SiO2 on Si0.5Ge0.5(001) coherently strained to Si, Si dangling bond (backed by two Si and one Ge, a model of the Pb1 centre) near the interface, 1.0 Å into the Si0.5Ge0.5 from interface 1, total charge -1, reaction: Si-H → bare Si + H in a nearby bond by HSE06 (remark: one path at one site in one model; the bonds that change differ from those named; this method missed its lab check) → energy of the transition state relative to the neutral passivated site alone and an electron at the conduction edge of Si0.5Ge0.5 2.38 eV, energy of the final state relative to the neutral passivated site alone and an electron at the conduction edge of Si0.5Ge0.5 2.07 eV